formula & symmetry & case & method & result \\
\hline
V2Mn4GeSi & P4/mmm & neutral V vacancy (site 1 of 2), 32-atom cell & PBEsol+DMFT & largest lasting moment of a d shell in the paramagnet 1.221 μB; largest instantaneous moment of a d shell 2.239 μB \\
HfTi2Ga2 & P4/mbm & (100) surface, 10.8 Å film & r2SCAN meta-GGA & work function 4.01 eV \\